## MoP [P-6m2, no. 187], H at a vacancy trap on the P sublattice, hydrogen with 3 Mo and 1 P in its coordination shell
PBEsol on rescaled r2SCAN geometries results
remark: not checked against measurements
interstitial H–vacancy binding energy without zero-point correction (positive = attractive): 0.85 eV
H–vacancy binding energy (relative to interstitial H, positive for attraction, with r2SCAN ZPE correction): 0.93 eV

## interstitial O at the tetragonal WSi2(110)/N-terminated TiN(111) interface, one solute per 0.71 nm² of interface, lattice-matched at 4:9 surface cells with a 0.2° twist, mismatch strain of 1.2% and 0.4% taken up by TiN
RPBE results
remark: the same calculation in r2SCAN missed its lab check; an idealized interface, with no sites tried inside the TiN
change in ideal work of separation per segregant atom, Rice-Wang thermodynamic model, segregant on the WSi2 fracture surface (negative if embrittling): -1.82 eV

## GaN, (Vac_Ga–As_N) defect complex, net spin moment: 0 μB for charge -1, 1 μB for charge -2
HISS results
remark: the same atoms are lower as another defect; a lower electronic state was found; one charge is never the lowest (negative U); such values missed their lab check
emission bandwidth at 0 K for hole capture by a center of charge -2: 0.32 eV

## monoclinic HfO2, Mo_Hf, charge -2, spin 1, about C1 symmetry, nucleus: O with 3 Hf at 2.08 to 2.23 Å and 1 Mo at 2.29 Å, 2.29 Å from the atom with the most spin
HSE results
remark: this charge is never the stable one
site-projected net spin of p character (PAW sphere): 0.012 electrons

## Σ11 (441)/(-2-25)[1-10] asymmetric tilt grain boundary in fcc Cu
LAK + Landauer transport results
remark: the same calculation in r2SCAN missed its lab check; a lower structure may exist; may depend on the cell's size; the boundary changed form in its last relaxation
areal resistance: 0.169 fΩ m²
mean reflection coefficient for electrons arriving from the (441) grain: 17.3 %
mean reflection coefficient for electrons arriving from the (-2-25) grain: 15.1 %
Landauer conductance per unit cross-sectional area: 0.9605 ×10¹⁵ S/m²

## Nb(CH3)2Cl adsorbate on NbSi2(10-12), Si-terminated
RPBE//rev-vdW-DF2 results
remark: the same calculation in rev-vdW-DF2 missed its lab check; the surface itself rearranges
formation energy relative to Nb(s), CH4(g), HCl(g) and H2(g): 0.23 eV

## Al in the Σ = 5 (310) symmetric tilt boundary of fcc Ir, tilt axis [001], substitutional at Ir site, 4.28 solute atoms/nm²
PBEsol + Landauer transport results
remark: the same calculation in r2SCAN missed its lab check on pure metals' clean boundaries; may not be converged
additional specific resistance due to the solute: 0.246 fΩ m²
areal resistance: 1.03 fΩ m²
mean reflection coefficient for electrons: 67.9 %
Landauer conductance per unit cross-sectional area: 0.6596 ×10¹⁵ S/m²

## isolated tin adatom on an unsupported 2H-MoTe2 monolayer
r2SCAN+rVV10 results
remark: not checked against measurements
formation enthalpy of the neutral defect relative to α-Sn: 2.26 eV

## gas-phase oxidative addition of CH3OH to Pt(CH3)2 to form PtH(CH3O)(CH3)2
transition-state theory with Eckart tunneling on ωB97M-V//ωB97X-D3(BJ) results
remark: this method missed its lab check on rates; may be far slower at low pressure
decadic logarithm of the fraction of reactive collisions in the infinite-pressure limit at 100 °C: -15.0
decadic logarithm of the fraction of reactive collisions in the infinite-pressure limit at 200 °C: -12.9
decadic logarithm of the fraction of reactive collisions in the infinite-pressure limit at 300 °C: -11.5
decadic logarithm of the fraction of reactive collisions in the infinite-pressure limit at 400 °C: -10.5

## the aqueous oxidation of the Si-C bond of Si(OSiH3)3-CH3 (a cluster model of a low-k organosilicate) by H2SO5, 3 further explicit waters, etchant at 1 mol/L, its parts already together, multistep oxidation
ωB97M-V/SMD//B3LYP-D4 results
remark: this method missed its lab check; the change with temperature is unreliable; probably too high, as this functional overestimates saddles with a long O-O bond
ΔG‡ at 80 °C (maximum rise in G from the reactants or any prior minimum): 185.1 kJ mol⁻¹
log10 of the reaction rate per bond in 1/s from the Eyring equation at 80 °C with the preassociated etchant complex at 1 M: -14.5
ΔG‡ at 130 °C (maximum rise in G from the reactants or any prior minimum): 195.7 kJ mol⁻¹
log10 of the reaction rate per bond in 1/s from the Eyring equation at 130 °C with the preassociated etchant complex at 1 M: -12.4

## amorphous phase of In-Ga-Zn-O with 4:1:1 cation stoichiometry, O atom (neighbours Zn at 1.95 Å (which has 4 O), Zn at 1.99 Å (5 O), Zn at 2.13 Å (4 O), In at 2.14 Å (3 O); 3.32 Å from the defect) at an O vacancy holding one H (charge 0; as H on metal; the missing O was bonded to 1 In and 2 Ga; nearest metals In at 1.9 Å, Zn at 2.0 Å, In at 2.4 Å, In at 2.5 Å and Ga at 3.4 Å)
HSE06 on r2SCAN geometries results
remark: a learned potential made the glass; the structure isn't a minimum in HSE06; this form is never the stable one in HSE06
spin-up minus spin-down s-electron count in the atomic PAW sphere: 0.004 electrons
spin-up minus spin-down p occupancy of the atom's PAW sphere: 0.056 electrons

## substitutional carbon defect (C_Si) near the SiO2-on-SiC interface (4H polytype, (1-100) plane), distance to interface 1: 5.5 Å, within 4H-SiC, site coordination: 4 C
r²SCAN results
remark: one site in one model; shallow levels aren't counted
lowest-energy charge state throughout the 4H-SiC gap: 0.00 e

## gaseous CoH(chd), name: (1,3-cyclohexadiene)hydridocobalt
PBE0-D3(BJ)//ωB97X-D3(BJ) results
remark: not checked against measurements
vertical ionisation energy (VIE): 7.49 eV
adiabatic ionization energy (rearranged cation): 6.70 eV
vertical electron affinity (VEA): 0.19 eV

## a-InGaZnO4 (cooling rate 3 K/ps), O atom (bonded to 2 Ga and 2 Zn; 3.45 Å from the defect) at interstitial H (charge -1; as a hydroxyl; nearest metals Ga at 2.6 Å, Ga at 2.6 Å, Zn at 3.1 Å, Zn at 3.1 Å and Zn at 3.2 Å)
HSE06 on r2SCAN geometries results
remark: such values missed their lab check; a learned potential made the glass; metals trap two of the electrons, and in HSE06 such forms are almost never as stable as charge +1; includes a lasting rearrangement of the glass
oxygen-17 quadrupolar coupling C_Q: 2.93 MHz

## reaction Mo((CH3)3CN)2(N(CH3)2)2* + O* → Mo(CH3C(CH2)(CH3)N)((CH3)3CN)(N(CH3)2)2* + OH* on Mo(321)
rev-vdW-DF2 results
remark: this method missed its lab check
ETS − EIS, with the reactants adsorbed separately as the initial state: 1.76 eV

## ligand substitution [Co(H2O)6]²⁺ + CHO2⁻ ⇄ [Co(CHO2)(H2O)5]⁺ + H2O in aqueous medium, ligand, in any protonation state: formate
ωB97M-V/SMD//B3LYP-D4 with 12 explicit outer waters results
remark: this method missed its lab check; the method's mean absolute error on like measurements is 1.8 log units
log stability constant (log₁₀ K) at 25 °C: 3.0
ΔG°_rxn(25 °C): -16.9 kJ mol⁻¹

## amorphous Hf0.5Zr0.5O2 on amorphous SiO2, O atom (bonded to 2 Zr at 1.97 to 2.13 Å and 1 Hf at 2.11 Å; 5.7 Å into the amorphous Hf0.5Zr0.5O2 from the interface) in a stack
PBEsol ΔSCF on HSE06 geometries results
remark: atoms' shifts narrowly missed their lab check; one small model of the interface
O 1s core-level shift with respect to the mean binding energy in the a-Hf0.5Zr0.5O2 interior: 0.32 eV
O 1s binding-energy shift in the initial-state approximation, referenced to the mean line inside the amorphous Hf0.5Zr0.5O2 layer: 0.24 eV
electronic relaxation contribution to the O 1s BE shift from the average over interior oxygen atoms of the amorphous Hf0.5Zr0.5O2: 0.08 eV

## GaMe3 adsorbed on fluorinated α-Al2O3(0001), with 15.3 bridging F per nm², coverage 0.73 × 10¹⁴ cm⁻², molecular state
rev-vdW-DF2//r2SCAN+rVV10 results
remark: not checked against measurements
adsorption energy (negative if bound): -0.33 eV

## LaRhIn5 [P4/mmm, no. 123], crystal structure from r2SCAN
r2SCAN + Boltzmann transport with a constant mean free path results
remark: this method missed its lab check; the bands' parts of the mean Hall coefficient nearly cancel, so unequal scattering could change even its sign
ordinary Hall coefficient R0 at 295 K in a weak field parallel to a (negative for electron-like carriers): 1.70 ×10⁻¹⁰ m³/C
ordinary Hall coefficient R0 in the low-field limit (T = 295 K, H ∥ c, negative for electrons): -5.03 ×10⁻¹⁰ m³/C
ordinary RH at 295 K (low-field limit, directional average, negative if electron-like): -0.547 ×10⁻¹⁰ m³/C

## a-Si3N4 (NH2 areal density = 4.3 nm⁻², NH areal density = 4.3 nm⁻²), etch step (*N)SiF3 + H2O(g) → *NH + SiF3(OH)(g) (H2O breaking the last Si-N back bond; once the site has reacted with 2 HF; the site also has a dative bond to *NH2), target Si starting with three Si–F bonds (1.61, 1.61, 1.63 Å) and two Si–N bonds (1.73, 2.15 Å), 1.73 Å bond severed, in-plane cell area 1.16 nm²
RPBE//r2SCAN+rVV10 results
remark: not checked against measurements; its edge-sharing tetrahedra may be unusually reactive; one patch of a glass that a learned potential made; one site of one small amorphous model; the surface is metastable, as it has a lower form
reaction energy from separated reactants to separated products: -0.73 eV
E(adsorbed products) − E(separated reactants): -0.84 eV
desorption energy of the gas-phase product: 0.10 eV

## amorphous phase of In-Ga-Zn-O with 4:2:3 cation stoichiometry, O atom (bonded to 2 In, 1 Ga and 1 Zn; 2.70 Å from the defect) at interstitial H (charge -1; as H on metal; nearest metals In at 2.0 Å, In at 2.0 Å, In at 2.3 Å, Zn at 3.0 Å and Zn at 3.0 Å)
HSE06 on r2SCAN geometries results
remark: such values missed their lab check; a learned potential made the glass; usually not the lowest form at this charge; includes a lasting rearrangement of the glass
oxygen-17 quadrupolar coupling C_Q: -2.01 MHz

## Br loss from SiBr4* to give SiBr3* and Br* on the Si-terminated (210) facet of TiSi (axis convention b < c < a)
rev-vdW-DF2 results
remark: not checked against measurements
ΔE of reaction with adsorbates at infinite separation: -2.02 eV

## 4H-SiC [P63mc], vacancy of Si next to interstitial H, 4H polytype, charge 0, spin 3/2, on the hexagonal site of Si, about C3v symmetry, nucleus: Si with 4 C at 1.88 to 1.89 Å, 4.61 Å from the atom with the most spin, mean of 3 alike
DD-PBE0 on HSE06 geometries results
remark: a state with opposed spins is lower; not HSE06's ground state
atomic spin population (Voronoi partitioning): 0.007 electrons

## gas-phase reaction In(OMe)3 + H2S → In(OMe)2(SH) + MeOH
ωB97M-V//PBE0-D3(BJ) results
remark: not checked against measurements
ΔrH(298 K): -70.2 kJ mol⁻¹
ΔG (298 K, 1 bar): -76 kJ mol⁻¹
ΔG (500 K, 1 bar): -81 kJ mol⁻¹
ΔG (700 K, 1 bar): -86 kJ mol⁻¹

## free-standing SnO2(100) thin film (rutile, P42/mnm, 6 cation layers), 2×1 surface unit cell, area 30 Å², NH3 adsorbed on both sides, 1 on each
r2SCAN+rVV10 results
remark: not checked against measurements
bulk-referenced out-of-plane strain between cation planes 1 and 2 (labeled from the surface, two-face average): 1.2 %
bulk-referenced out-of-plane strain between cation planes 2 and 3 (labeled from the surface, two-face average): 0.0 %
bulk-referenced out-of-plane strain between cation planes 3 and 4 (labeled from the surface, two-face average): -0.1 %

## Hf2Si [I4/mcm, no. 140], random distribution of Hf on the Si sublattice, Si-site fraction 19%, overall site fraction 6.2/100, no phonons, direction-averaged
LDA + Kubo-Greenwood on PBEsol geometries results
remark: not checked against measurements
residual resistivity ρ0: 182 μΩ cm
specific residual resistivity of the defects ρ0/c: 29 μΩ cm per % of sites

## gaseous RhOCl2⁺, cation of: dichlorooxorhodium
ωB97M-V//ωB97X-D3(BJ) results
remark: a ground state's spin is unsure
multiplicity of the electronic ground state: 3

## gas-phase reaction W(OEt)6 → W(OEt)5 + OEt
ωB97M-V//PBE0-D3(BJ) results
remark: not checked against measurements
BDE_298: 297.6 kJ mol⁻¹
ΔG (298 K, 1 bar): 234 kJ mol⁻¹
ΔG (500 K, 1 bar): 189 kJ mol⁻¹
ΔG (700 K, 1 bar): 145 kJ mol⁻¹

## α-cristobalite SiO2(101) with 4.9 single silanols per nm², band of the antisymmetric Mo-Cl stretch of Cl bonded to Mo (one mode per cell) at the reacting site after the step O-MoCl4* + H2O + H2O → O-MoCl3(OH)* + HCl + H2O (earlier: MoCl5 binds at O-H and loses Cl as HCl), 1.6 nm² cell
r2SCAN+rVV10 results
remark: not checked against measurements; the product may have lower forms; less sure, as it couples to atoms that were held
per-cell infrared absorption intensity for light polarized normal to the surface: 1.3 km/mol

## wurtzite GaN with 8.33% Sc on the cation sublattice, film orientation (0001), -2% biaxial strain, single quasi-random Ga44Sc4N48 supercell, mono-domain
GGA-PBEsol results
remark: the same calculation in r2SCAN+rVV10 missed its lab check
clamped-film piezoelectric coefficient d33,f along the film normal: 1.63 pm/V

## gaseous IrCp(CO)(PF3)⁺, doublet, cation of: carbonyl(cyclopentadienyl)(trifluorophosphine)iridium
ωB97X-D3(BJ) results
Hirshfeld spin density on the CO ligand: 0.09
Hirshfeld spin population on the trifluorophosphine ligand: 0.07

## gas-phase reaction Co(acnac)2 → Co(acnac) + acnac, acnac: 4-methylamino-3-penten-2-onato
PBE0-D3(BJ) results
remark: a ground state's spin is unsure
initial-state Co-N bond length for the ligand that is lost: 1.962 Å
initial-state Co-O bond length for the ligand that is lost: 1.926 Å
total Wiberg-Mayer bond order to the leaving ligand: 0.67
q_Bader(LG), reactant (LG = leaving group): -0.66 e
vertical electronic dissociation energy (unrelaxed fragments): 511 kJ mol⁻¹